Simulation summary

Calculations on CH3CO* → CH3C* + O* on Rh(100) with r2SCAN+rVV10//rev-vdW-DF2 (remark: the same calculation in rev-vdW-DF2 missed its lab check) yield a barrier height from the adsorbed reactant to the transition state of 1.02 eV.
With optB88-vdW//rev-vdW-DF2, we obtain for the reaction Si2H6* → SiH3SiH2* + H* on Si-terminated tetragonal MoSi2(112) precovered with 5.6 I per nm² (1.24 nm² cell) (remark: the same calculation in rev-vdW-DF2 missed its lab check on clean surfaces' barriers; the surface itself rearranges; the barrier may be far too high, as the path may not begin at the reactant's lowest pose; the layer rearranges into a higher form than its reference, and a lower one may exist; the search may have missed a lower arrangement of the layer) a barrier height from the adsorbed reactant to the transition state of 0.95 eV.
Calculations on HfN(100), Hf/N-terminated: cyclo[CH2CH2CH2CH2CH]* → cyclo[CH2CH2CH2CHCH]* + H* with r2SCAN+rVV10//rev-vdW-DF2 (remark: the same calculation in rev-vdW-DF2 missed its lab check) yield a barrier height from the adsorbed reactant to the transition state of 1.07 eV.
With optB88-vdW//rev-vdW-DF2, we obtain for the reaction Pt(CH3)2(CO)2* → Pt(CH3)2(CO)* + CO* on Si-terminated PtSi(011) (axes b < a < c) precovered with 3.8 N(CH3)2 per nm² (1.58 nm² cell) (remark: the same calculation in rev-vdW-DF2 missed its lab check on clean surfaces' barriers) a barrier height from the adsorbed reactant to the transition state of 0.42 eV, an energy of the activated complex relative to the reactant in the gas phase of -0.45 eV and a change in transition-state energy from the clean surface, with both energies relative to the gas of 0.37 eV.
With r2SCAN+rVV10//rev-vdW-DF2, we obtain for MoO2Cl2* → MoOCl2* + O* on Mo(321) precovered with 16.2 B/nm² (slab cell with a surface area of 1.11 nm²) (remark: the same calculation in rev-vdW-DF2 missed its lab check on clean surfaces' barriers; it may split as it lands; the search may have missed a lower arrangement of the layer) a barrier height from the adsorbed reactant to the transition state of 1.22 eV.
With optB88-vdW//rev-vdW-DF2, we obtain for CCHCHCHC* → CHCHCHC* + C* on aluminum/copper-terminated θ-CuAl2(101) (remark: the same calculation in rev-vdW-DF2 missed its lab check; the surface itself rearranges) a barrier height from the adsorbed reactant to the transition state of 1.20 eV.
With rev-vdW-DF2, we obtain for the reaction Al(CH3CH(CH2)CH3)(Cp)* → Al(Cp)* + CH3CH(CH2)CH3* on Al/Cu-terminated η2-CuAl(001) (axes b < c < a) (remark: this method missed its lab check) a barrier height from the adsorbed reactant to the transition state of 0.39 eV.
Calculations on the reaction Co(CH2CHCH2)(CO)3* → Co(CO)3* + CH2CHCH2* on Si-terminated CoSi2(111) whose surface already holds 5.4 CH3 per nm² (slab cell with a surface area of 1.49 nm²) with rev-vdW-DF2 (remark: this method missed its lab check on clean surfaces' barriers; the surface itself rearranges; the barrier may be far too high, as the path may not begin at the reactant's lowest pose; a lower path may have been missed) yield a barrier height from the adsorbed reactant to the transition state of 2.11 eV.